Q: What does r²SCAN give for orthorhombic Sr<sub>2</sub>Pt<sub>2</sub>Sn in Immm?
A: The E<sub>f</sub> is -0.9 eV atom⁻¹.

Q: What does r²SCAN give for monoclinic Eu<sub>3</sub>Al<sub>2</sub>P<sub>4</sub> in C2/c?
A: The E<sub>f</sub> is -1.2 eV atom⁻¹.

Task: estimate the r2SCAN+rVV10 result for monoclinic Sr<sub>2</sub>MgBr<sub>6</sub> in P2<sub>1</sub>/c.
Answer: E<sub>f</sub> -2.2 eV atom⁻¹

Task: estimate the r2SCAN+rVV10 result for cubic Ca<sub>4</sub>Sb<sub>3</sub> in I-43d.
Answer: E<sub>f</sub> -1.2 eV atom⁻¹

Task: estimate the r²SCAN result for tetragonal SrScMg<sub>2</sub> in P4/mmm.
Answer: E<sub>f</sub> 0.0 eV atom⁻¹

Q: What does r²SCAN give for Ti6Sn2N in P-3m1?
A: The E<sub>f</sub> is -0.8 eV atom⁻¹.

Task: estimate the r2SCAN+rVV10 result for monoclinic Bi(AsF<sub>6</sub>)F<sub>2</sub> in P2<sub>1</sub>/m.
Answer: E<sub>f</sub> -2.4 eV atom⁻¹

Task: estimate the r²SCAN result for tetragonal V<sub>4</sub>WMo<sub>4</sub> in I4/mmm.
Answer: E<sub>f</sub> -0.1 eV atom⁻¹

Q: What does r²SCAN give for monoclinic Y<sub>5</sub>In in Cm?
A: The E<sub>f</sub> is -0.2 eV atom⁻¹.

Task: estimate the r²SCAN result for monoclinic Ca<sub>6</sub>As<sub>2</sub>NS in P2<sub>1</sub>/c.
Answer: E<sub>f</sub> -1.4 eV atom⁻¹

Q: What does r2SCAN+rVV10 give for monoclinic Ag<sub>2</sub>Cl<sub>6</sub>F in C2/c?
A: The E<sub>f</sub> is -0.5 eV atom⁻¹.

Task: estimate the r2SCAN+rVV10 result for monoclinic Hg<sub>3</sub>ZrTe<sub>2</sub>Br<sub>6</sub> in C2/m.
Answer: E<sub>f</sub> -0.9 eV atom⁻¹

Q: What does r²SCAN give for monoclinic Ca<sub>3</sub>Au<sub>2</sub>Al<sub>4</sub> in C2/m?
A: The E<sub>f</sub> is -0.5 eV atom⁻¹.

Q: What does r2SCAN+rVV10 give for tetragonal La<sub>4</sub>YSb<sub>5</sub> in I4/m?
A: The E<sub>f</sub> is -1.5 eV atom⁻¹.

Task: estimate the r2SCAN+rVV10 result for CsNa5Sb2 in Immm.
Answer: E<sub>f</sub> -0.5 eV atom⁻¹

Q: What does r2SCAN+rVV10 give for tetragonal CsK<sub>2</sub>Cu<sub>2</sub>Cl<sub>7</sub> in I4/mmm?
A: The E<sub>f</sub> is -1.6 eV atom⁻¹.